Simulation summary

We ran r2SCAN on Ti at the Σ17 (410)[001] symmetric tilt grain boundary in fcc Cu (substituting for Cu, 1.26 solute atoms per nm²) and found that its min. Ti-Cu interatomic distance, d_min is 2.65 Å, its Ti solute Bader net charge is 1.44 e and its change in grain boundary normal expansion with respect to the clean boundary is 0.02 Å.